First-principles data

Task: estimate the r2SCAN result for NbB5O10 (space group #14).
Answer: me* (DOS) 8.8 m_e, effective density of states for electrons at T = 300 K 6.5e+20 cm^-3, energy offset of the second conduction band from the first 0.00 eV, mh* 23 m_e, m*_DOS,h 13 m_e and valence band effective density of states Nv at 300 K 1.2e+21 cm^-3

Task: estimate the r2SCAN result for ZrFeIrAl (space group #216).
Answer: me* (DOS) 4.3 m_e, effective density of states for electrons at T = 300 K 2.2e+20 cm^-3, energy offset of the second conduction band from the first 0.00 eV, mh* 0.40 m_e, m*_DOS,h 1.0 m_e and valence band effective density of states Nv at 300 K 2.5e+19 cm^-3

Task: estimate the r2SCAN result for YSe3O9 (space group Cc).
Answer: me* (DOS) 10 m_e, effective density of states for electrons at T = 300 K 8.2e+20 cm^-3, energy offset of the next same-spin conduction band 0.00 eV, E_CBM(opposite spin) − E_CBM 3.19 eV, mh* 13 m_e and m*_DOS,h 7.6 m_e

Q: What does r2SCAN+U give for CrVO3 (space group #161)?
A: The me* (DOS) is 20 m_e, the effective density of states for electrons at T = 300 K is 2.2e+21 cm^-3, the energy offset of the next same-spin conduction band is 0.67 eV, the mh* is 6.7 m_e, the m*_DOS,h is 17 m_e and the valence band effective density of states Nv at 300 K is 1.8e+21 cm^-3.

Task: estimate the r2SCAN result for CaSbAsO6 (space group P-31c).
Answer: me* (DOS) 0.45 m_e, effective density of states for electrons at T = 300 K 7.5e+18 cm^-3, energy offset of the second conduction band from the first 0.78 eV, mh* 5.8 m_e, m*_DOS,h 9.4 m_e and valence band effective density of states Nv at 300 K 7.3e+20 cm^-3

Q: What does r2SCAN give for Li3DyY2S6 (space group #12)?
A: The me* (DOS) is 1.2 m_e, the effective density of states for electrons at T = 300 K is 3.4e+19 cm^-3, the energy offset of the second conduction band from the first is 0.61 eV, the mh* is 0.97 m_e, the m*_DOS,h is 2.7 m_e and the valence band effective density of states Nv at 300 K is 1.1e+20 cm^-3.

Q: What does r2SCAN+rVV10 give for RbKNaCl3 (space group #11)?
A: The me* (DOS) is 0.44 m_e, the effective density of states for electrons at T = 300 K is 7.4e+18 cm^-3, the energy offset of the second conduction band from the first is 1.00 eV, the mh* is 2.1 m_e, the m*_DOS,h is 6.3 m_e and the valence band effective density of states Nv at 300 K is 4e+20 cm^-3.

Task: estimate the r2SCAN+rVV10 result for SrCuPS4 (space group I-4).
Answer: me* (DOS) 5.5 m_e, effective density of states for electrons at T = 300 K 3.2e+20 cm^-3, energy offset of the second conduction band from the first 0.73 eV, mh* 4.4 m_e, m*_DOS,h 9.8 m_e and valence band effective density of states Nv at 300 K 7.7e+20 cm^-3

Task: estimate the r2SCAN+U result for Cs2CaMnF6 (space group #225).
Answer: me* (DOS) 0.29 m_e, effective density of states for electrons at T = 300 K 4e+18 cm^-3, energy offset of the next same-spin conduction band 1.37 eV, E_CBM(opposite spin) − E_CBM 0.43 eV, mh* 6.0 m_e and m*_DOS,h 16 m_e

Task: estimate the r2SCAN+U result for Mg2FeV3O11 (space group #2).
Answer: me* (DOS) 11 m_e, effective density of states for electrons at T = 300 K 9.3e+20 cm^-3, energy offset of the next same-spin conduction band 0.09 eV, mh* 18 m_e, m*_DOS,h 9.3 m_e and valence band effective density of states Nv at 300 K 7.1e+20 cm^-3

Q: What does r2SCAN give for CaSeO4 (space group #63)?
A: The me* (DOS) is 0.60 m_e, the effective density of states for electrons at T = 300 K is 1.2e+19 cm^-3, the energy offset of the second conduction band from the first is 0.98 eV, the mh* is 3.6 m_e, the m*_DOS,h is 5.1 m_e and the valence band effective density of states Nv at 300 K is 2.9e+20 cm^-3.

Task: estimate the r2SCAN+rVV10 result for C9H24Al2N2 (space group #13).
Answer: me* (DOS) 0.77 m_e, effective density of states for electrons at T = 300 K 1.7e+19 cm^-3, energy offset of the second conduction band from the first 0.47 eV, mh* 16 m_e, m*_DOS,h 17 m_e and valence band effective density of states Nv at 300 K 1.7e+21 cm^-3

Task: estimate the r2SCAN result for K3Ca2H7 (space group #139).
Answer: me* (DOS) 1.7 m_e, effective density of states for electrons at T = 300 K 5.7e+19 cm^-3, energy offset of the second conduction band from the first 0.45 eV, mh* 8.9 m_e, m*_DOS,h 21 m_e and valence band effective density of states Nv at 300 K 2.4e+21 cm^-3

Task: estimate the r2SCAN+rVV10 result for NaRuH2Cl8 (space group #12).
Answer: me* (DOS) 4.8 m_e, effective density of states for electrons at T = 300 K 2.6e+20 cm^-3, energy offset of the next same-spin conduction band 0.09 eV, mh* 2.1 m_e, m*_DOS,h 3.6 m_e and valence band effective density of states Nv at 300 K 1.7e+20 cm^-3

Task: estimate the r2SCAN+rVV10 result for Li3Mg5PbBi3 (space group #160).
Answer: me* (DOS) 0.65 m_e, effective density of states for electrons at T = 300 K 1.3e+19 cm^-3, energy offset of the second conduction band from the first 0.28 eV, mh* 0.47 m_e, m*_DOS,h 1.2 m_e and valence band effective density of states Nv at 300 K 3.1e+19 cm^-3

Q: What does r2SCAN+rVV10 give for Cs2BaI2Cl2 (space group I4/mmm)?
A: The me* (DOS) is 0.38 m_e, the effective density of states for electrons at T = 300 K is 5.8e+18 cm^-3, the energy offset of the second conduction band from the first is 0.19 eV, the mh* is 4.9 m_e, the m*_DOS,h is 8.3 m_e and the valence band effective density of states Nv at 300 K is 6e+20 cm^-3.

Q: What does r2SCAN give for K3Ca2SbO6 (space group #12)?
A: The me* (DOS) is 0.46 m_e, the effective density of states for electrons at T = 300 K is 7.7e+18 cm^-3, the energy offset of the second conduction band from the first is 2.81 eV, the mh* is 4.5 m_e, the m*_DOS,h is 10 m_e and the valence band effective density of states Nv at 300 K is 8.3e+20 cm^-3.

Q: What does r2SCAN+U give for LaCoB5O10 (space group P21/c)?
A: The me* (DOS) is 24 m_e, the effective density of states for electrons at T = 300 K is 2.9e+21 cm^-3, the energy offset of the next same-spin conduction band is 0.00 eV, the E_CBM(opposite spin) − E_CBM is 1.11 eV, the mh* is 26 m_e and the m*_DOS,h is 12 m_e.

Task: estimate the r2SCAN+rVV10 result for C24H20AsI (space group #82).
Answer: me* (DOS) 9.9 m_e, effective density of states for electrons at T = 300 K 7.8e+20 cm^-3, energy offset of the second conduction band from the first 0.05 eV, mh* 29 m_e, m*_DOS,h 27 m_e and valence band effective density of states Nv at 300 K 3.6e+21 cm^-3

Q: What does r2SCAN+U give for CsMn(CO3)2 (space group #2)?
A: The me* (DOS) is 12 m_e, the effective density of states for electrons at T = 300 K is 1.1e+21 cm^-3, the energy offset of the next same-spin conduction band is 2.13 eV, the mh* is 12 m_e, the m*_DOS,h is 12 m_e and the valence band effective density of states Nv at 300 K is 1e+21 cm^-3.

Q: What does r2SCAN+rVV10 give for NaAlBr4 (space group Pnma)?
A: The me* (DOS) is 0.37 m_e, the effective density of states for electrons at T = 300 K is 5.5e+18 cm^-3, the energy offset of the second conduction band from the first is 0.67 eV, the mh* is 3.5 m_e, the m*_DOS,h is 4.1 m_e and the valence band effective density of states Nv at 300 K is 2.1e+20 cm^-3.

Q: What does r2SCAN+rVV10 give for C12H11NO3 (space group #2)?
A: The me* (DOS) is 6.3 m_e, the effective density of states for electrons at T = 300 K is 4e+20 cm^-3, the energy offset of the second conduction band from the first is 0.09 eV, the mh* is 5.5 m_e, the m*_DOS,h is 5.7 m_e and the valence band effective density of states Nv at 300 K is 3.4e+20 cm^-3.

Task: estimate the r2SCAN+rVV10 result for TlAlCl4 (space group #62).
Answer: me* (DOS) 2.6 m_e, effective density of states for electrons at T = 300 K 1.1e+20 cm^-3, energy offset of the second conduction band from the first 0.00 eV, mh* 2.5 m_e, m*_DOS,h 4.4 m_e and valence band effective density of states Nv at 300 K 2.3e+20 cm^-3

Q: What does r2SCAN+U give for PbCo2(HPO4)(PO4)(OH)·H2O (space group #11)?
A: The me* (DOS) is 21 m_e, the effective density of states for electrons at T = 300 K is 2.4e+21 cm^-3, the energy offset of the next same-spin conduction band is 0.00 eV, the E_CBM(opposite spin) − E_CBM is 0.18 eV, the mh* is 10 m_e and the m*_DOS,h is 11 m_e.